| compound | space group | case | theory | remark | result |
|---|---|---|---|---|---|
| Ti6RuAlC4 | P-6m2 | - | DFT-r2SCAN | doubtful | resistivity at 300 K 31.4 μΩ cm |
| Sn3Se4Te2 | P-3m1 | - | r2SCAN+D3(BJ)+SOC | - | density of states within about 0.2 eV of the Fermi level 0.152 states/eV per atom |
| CdAlSiN3 | P2_1 | (100) in-plane biaxial strain of +3% | DFT-PBEsol | - | calculated band gap 1.93 eV |
| Cu2Al3 | P-3m1 | - | DFT-PBEsol | - | density of states within about 0.2 eV of the Fermi level 0.263 states/eV per atom; shear modulus (Hill average) 49.91 GPa; Young's modulus (Hill average) 130.3 GPa; elastic constant C11 186.9 GPa; elastic constant C12 87.88 GPa; elastic constant C13 56.54 GPa |
| GaB3As3P | P3m1 | - | DFT-r2SCAN | - | lowest optical phonon at the zone centre (negative if imaginary) 72.57 cm⁻¹ |
| Y2ScCu3O6 | C2/m | - | DFT-PBEsol | doubtful: it relaxed to a cell whose proportions differ from the given one's by over 8% | mean electronic relative permittivity 5.395; long-wavelength refractive index (mean over directions) 2.323 |
| V4Ni | Fmmm | - | PBEsol+DMFT | - | calculated band gap 0.00 eV |
| MgCd4S2Se3 | R3m | - | DFT-r2SCAN | without LO-TO splitting | highest zone-center phonon 322 cm-1 |
| BaTa2Se6 | P-31m | - | HSE12s | - | lowest optical phonon at the zone centre (negative if imaginary) -49.77 cm⁻¹ |
| AlSi2HS | P3m1 | lattice parameters set to GaSi2HS values | PBE0 | - | calculated band gap 2.56 eV |
| RbIn4I5 | I4/m | (001) biaxial strain, ε∥ = +2.25%, ε⊥ = 0 | DFT-r2SCAN | - | energy relative to the unstrained cell 4.818 meV/atom; mean in-plane stress, positive in tension 0.709 GPa |
| Co2PdSn4 | R-3m | (0001) in-plane biaxial strain of +2.25% | DFT-PBEsol | - | calculated band gap 0.00 eV |
| BiSbTe3 | P2/m | under 0.5 GPa | PET-OMAD-S+D3(BJ) (machine-learned potential) | - | volume 30.3 Å³/atom |
| Ti2WAl | P4/mmm | - | DFT-PBEsol | - | elastic Debye temperature 415.3 K |
| Ag2ZrCl6 | R-3 | (0001) in-plane biaxial strain of +1% | r2SCAN+D3(BJ) | - | lowest optical phonon at the zone centre (negative if imaginary) 29.63 cm⁻¹ |
| LuMo5 | P4/mmm | lattice parameters set to LaMo5 values | DFT-r2SCAN | - | density of states within about 0.2 eV of the Fermi level 0.837 states/eV per atom |
| Y2Ta2GeSi | P4mm | - | AM05 | - | calculated band gap 0.00 eV |
| graphite (C) | P6_3/mmc | +1.2% shear, axes [11-20] and [0001] | r2SCAN+rVV10 | - | mean distance to the nearest neighbour 1.418 Å; shortest distance from C to its first shell of neighbours 1.418 Å; longest distance from C to its first shell of neighbours 1.418 Å |
| CsZnTlF4 | I4mm | - | DFT-PBEsol | - | bulk modulus 31 GPa |
| CsK2InCl4 | P2/m | - | DFT-PBEsol | - | bulk modulus 18 GPa |
| KAgSbCl6 | C2 | - | DFT-HSE06 | - | calculated band gap 0.00 eV |
| La2YC3O9F3 | Amm2 | - | r2SCAN-L | doubtful: the cell and its end members may not have kept one structure | energy of mixing from LaCO3F and YCO3F in the P-62m structure 6.626 meV/atom |
| CdZn3Te2Se2 | Pmm2 | - | DFT-r2SCAN | - | highest zone-centre vibration of the computed cell 207.8 cm⁻¹; energy of mixing from CdZn3Se4 and CdZn3Te4 in the Pmm2 structure 19.47 meV/atom |
| Sc2TiMnAu8 | I4/mmm | - | r2SCAN+rVV10 | - | formation energy -0.64 eV/atom |